DFT results

| Formula | Space group | Functional | Result |
|---|---|---|---|
| C14H11ClN2O | No. 2 | r2SCAN+rVV10 | Cl NQCC (absolute value) 68.9 MHz; highest Cl NQR frequency 34.5 MHz |
| Ca2Rh2ZnAl | Ibam | r2SCAN | Al NQCC (absolute value) 3.30 MHz; highest Al NQR frequency 0.905 MHz |
| InHfS2 | P3m1 | r2SCAN+rVV10 | Hf NQCC (absolute value) 498 MHz; highest Hf NQR frequency 107 MHz |
| CaFeNiAs2 | No. 119 | r2SCAN | As NQCC (absolute value) 71.7 MHz; highest As NQR frequency 36.8 MHz |
| RbBa2PtO4 | No. 139 | r2SCAN | Ba NQCC (absolute value) 26.7 MHz; highest Ba NQR frequency 13.4 MHz; Vzz at the O nucleus 7.05 ×10²¹ V/m²; η of the EFG at O 0.62; O NQCC (absolute value) 4.37 MHz; highest O NQR frequency 1.23 MHz |
| HfNbO4 | P21/c | r2SCAN | Nb NQCC (absolute value) 42.6 MHz; highest Nb NQR frequency 7.01 MHz |
| C12H14CoLiN10O2 | No. 15 | r2SCAN+rVV10 | Co NQCC (absolute value) 6.56 MHz; highest Co NQR frequency 1.37 MHz; Vzz at the O nucleus -12.6 ×10²¹ V/m²; η of the EFG at O 0.82; O NQCC (absolute value) 7.77 MHz; highest O NQR frequency 2.12 MHz |
| TaMnPt2 | No. 123 | r2SCAN | Mn NQCC (absolute value) 17.1 MHz; highest Mn NQR frequency 5.12 MHz |
| Sc3Zr3IrTe2 | No. 189 | r2SCAN | Zr NQCC (absolute value) 21.8 MHz; highest Zr NQR frequency 5.81 MHz; Vzz at the Te nucleus -7.90 ×10²¹ V/m²; η of the EFG at Te 0.00 |
| BaMg6In2 | No. 123 | r2SCAN | In NQCC (absolute value) 136 MHz; highest In NQR frequency 22.7 MHz |
| K2Na4Be2O5 | No. 136 | r2SCAN | Be NQCC (absolute value) 1.58 MHz; highest Be NQR frequency 0.803 MHz |
| ScZr2Ga9 | No. 123 | r2SCAN | Zr NQCC (absolute value) 0.940 MHz; highest Zr NQR frequency 0.282 MHz |
| Ti2VO4 | No. 43 | r2SCAN+U | V NQCC (absolute value) 1.55 MHz; highest V NQR frequency 0.332 MHz |
| CsCrF6 | No. 166 | r2SCAN+U | Cr NQCC (absolute value) 45.5 MHz; highest Cr NQR frequency 22.7 MHz; Vzz at the F nucleus 9.73 ×10²¹ V/m²; η of the EFG at F 0.47 |
| Tc(SO4)2 | No. 15 | r2SCAN+rVV10 | S NQCC (absolute value) 8.89 MHz; highest S NQR frequency 4.46 MHz |
| RbLiMgO2 | No. 12 | r2SCAN | Li NQCC (absolute value) 0.166 MHz; highest Li NQR frequency 0.088 MHz; Vzz at the Mg nucleus 1.76 ×10²¹ V/m²; η of the EFG at Mg 0.50; Mg NQCC (absolute value) 8.49 MHz; highest Mg NQR frequency 2.44 MHz |